Simulation summary

formula  system  method  remark  E$_a$,overall (largest rise from any state to a later one, incl. desorption) [eV]
hydroxylated m-HfO$_2$($\bar{1}$11) with 2.3 terminal and 2.3 bridging OH/nm²  etch step *Hf + *OH + HF(g) + HF(g) → *Hf-F + HF(g) + H2O(g) (HF turning OH into H2O, with a second HF as the proton's relay), 1.31 nm^2 surface supercell  r2SCAN+rVV10  not checked against measurements; a better way to the gas may need less; no saddle was found  2.53